First-principles data

Crystal  Space group  Case  Functional  Result
Mo4SSe7  Pm  -1% uniaxial strain along [100]  r²SCAN+D3(BJ)  orientationally averaged effective hole mass (harmonic average) 0.925 m_0; energy difference ΔE with respect to the unstrained lattice 1.143 meV per atom; axial stress under uniaxial loading (tensile positive) -1.829 GPa
Li7TaO6  No. 146  uniaxial [0001] strain of +1.5%  DFT-LDA  orientationally averaged effective hole mass (harmonic average) 1.132 m_0; energy difference ΔE with respect to the unstrained lattice 0.887 meV per atom; axial stress under uniaxial loading (tensile positive) 2.410 GPa
Ge4TiSnO8  P2/m  -  GGA-PBEsol  orientationally averaged effective hole mass (harmonic average) 0.884 m_0
cubic AlP  -  under biaxial strain of -1.6% in the (001) plane  r2SCAN meta-GGA  orientationally averaged effective hole mass (harmonic average) 0.377 m_0; energy difference ΔE with respect to the unstrained lattice 4.728 meV per atom; mean in-plane normal stress in the tension-positive convention -2.347 GPa